DFT results

Q: What does TASK give for the La-for-Si substitution in the near-interface region of SiO2 on polar-oriented 4H-SiC (in 4H-SiC, 0.9 Å from C-face SiO2/4H-SiC(000-1) interface 2, site coordinated by 4 C) (remark: one site in one model; one charge is only metastable; includes a wider rearrangement of the stack; not converged with the cell's size)?
A: The Fermi level above the 4H-SiC VBM at which charge states -1 and -2 have equal formation energy is 3.23 eV.